Calculated properties

HSE06 hybrid DFT predicts that substitutional arsenic on the hafnium site (AsHf) in monoclinic HfO2 (charge -2, spin 1/2, about C1 symmetry, nucleus: O with 3 Hf at 2.05 to 2.15 Å, 2.95 Å from the atom with the most spin) (remark: this charge is never the stable one) has a p-orbital spin population in the atom's PAW sphere of 0.008 electrons.
HSE06 hybrid DFT gives Si on Hf's site in HfZrO4 (Pc) (polar orthorhombic phase, Hf and Zr in alternate (001) planes, charge -1, spin 1/2, about C1 symmetry, nucleus: O with 2 Zr at 2.06 to 2.14 Å and 1 Hf at 2.09 Å, 2.8 Å from the atom with the most spin) a p-orbital spin population in the atom's PAW sphere of 0.015 electrons.
HSE06 hybrid DFT predicts that the hydrogen-arsenic pair (H(i)–As(Si)) in low quartz (SiO2) (charge +1, spin 1/2, about C1 symmetry, nucleus: O with 1 H at 0.99 Å, 1 Si at 1.68 Å and 1 As at 2.20 Å, 2.2 Å from the atom with the most spin) (remark: this charge is never the stable one) has a p-orbital spin population in the atom's PAW sphere of 0.151 electrons.
HSE06 hybrid DFT predicts that an oxygen–aluminum divacancy (VO–VAl) in theta-Al2O3 (charge -2, spin 1/2, on the Al site with 4 O at a mean 1.77 Å and the O site with 3 Al at a mean 1.83 Å, about Cs symmetry, nucleus: O with 3 Al at 1.77 to 1.89 Å, 1.86 Å from the atom with the most spin, mean of 2 alike) has a p-orbital spin population in the atom's PAW sphere of 0.009 electrons.